DFT results

When trigonal NaLiSbCl6 (space group P-31c, no. 163) is calculated with r2SCAN+rVV10, the Sb–Cl nearest-neighbor distance is 2.52 Å, the Li–Cl nearest-neighbor distance is 2.54 Å and the Na–Cl nearest-neighbor distance is 2.79 Å.

We ran DFT-r2SCAN on cubic TiFeCoGe (space group F-43m, no. 216) and found that its elastic constant C11 is 299 GPa, its elastic constant C12 is 125 GPa and its elastic constant C44 is 125 GPa.

We ran DFT-r2SCAN on hexagonal Y6NiGa2 (space group P-62m, no. 189) and found that its G is 28.7 GPa, its Young's modulus is 74.0 GPa, its Poisson ratio is 0.29, its calculated density is 5.22 g/cm3, its bulk modulus B is 58.2 GPa and its universal anisotropy index (5G_V/G_R + K_V/K_R − 6) is 0.32.

We ran r2SCAN+U on triclinic CoSn(SO4)2 (space group P-1, no. 2) and found that its ratio of bulk modulus to shear modulus is 2.01, its longitudinal speed of sound is 5.03 km s⁻¹, its v_t is 2.75 km s⁻¹, its average sound speed v_avg is 3.07 km s⁻¹, its Debye temp. is 388 K and its minimal lattice thermal conductivity (k_min) is 1.1 W m⁻¹ K⁻¹.

When cubic MgIrCuSn (space group F-43m, no. 216) is calculated with DFT-r2SCAN, the mean atomic volume is 15.8 A^3/atom.

We ran DFT-r2SCAN on tetragonal Ba2AgAu3Sn4 (space group P-4m2, no. 115) and found that its width of the photon-energy range with hyperbolic dispersion is 0.00 eV and its avg. Im ε_inter for λ from 800 to 2500 nm is 25.

We ran r2SCAN+rVV10 on C7H5N3O (space group P21/c) and found that its theoretical E_g (direct) is 2.63 eV.

When cubic Cu3N is calculated with r2SCAN shifted to the HSE06 gap, the α_dir(589 nm) is 15 per μm and the η_max of an ideal 0.5 μm thick solar cell (direct transitions only) is 12.4 %.

When monoclinic Cs3TbTm2Se6 (space group C2/m, no. 12) is calculated with r2SCAN+rVV10, the hole effective mass along [010] is 0.54 m0, the hole effective mass along [100] is 0.54 m0 and the effective hole mass along the ab-plane normal is 4.1 m0.

When Mn2NiCuSb2 (space group R3m) is calculated with DFT-r2SCAN, the mean atomic volume is 17.9 A^3/atom.

When triclinic MnC12N4H8Se2Cl2 (space group P-1, no. 2) is calculated with r2SCAN+rVV10 shifted to the HSE06 gap, the RI at 589 nm (vibration direction 25° from a) is 1.69, the principal index of refraction at λ = 589 nm with vibration direction 19° from c is 2.09 and the real part of the refractive index at 589 nm with the electric field 18° off the b axis is 2.44.

When orthorhombic KCuThSe2S (space group Cmcm, no. 63) is calculated with r2SCAN+rVV10, the average K Bader charge is 0.83 e, the average Cu Bader charge is 0.35 e, the average Th Bader charge is 2.24 e, the average Se Bader charge is -1.11 e and the average S Bader charge is -1.19 e.

We ran r2SCAN shifted to the HSE06 gap on triclinic Ag2B4O7 (space group P-1, no. 2) and found that its long-wavelength limit of the optical refractive index n_∞ is 1.75, its ε_inf is 3.05, its index of refraction n for 589 nm light is 1.77, its long-wavelength birefringence is 0.025, its birefringence Δn at 589 nm is 0.026 and its V_d is 49.

When C6H4N8O3 (space group C2/c) is calculated with r2SCAN+rVV10, the number of electrons in occupied 2p states per N atom is 3.4 and the mean energy of the filled nitrogen 2p states measured from the valence band edge is -4.52 eV.

When rhombohedral Fr4CdBi2 (space group R-3m, no. 166) is calculated with DFT-HSE06, the theoretical E_g (direct) is 0.85 eV, the theoretical band gap with SOC is 0.34 eV and the theoretical minimum vertical band gap in the presence of SOC is 0.34 eV.

When InOsO4 (space group P21/c) is calculated with r2SCAN shifted to the HSE06 gap, the 589 nm index of refraction with vibration direction approximately normal to (100) is 2.89, the index of refraction along b at a wavelength of 589 nm is 3.34 and the principal index of refraction at λ = 589 nm with vibration direction 6° from c is 3.66.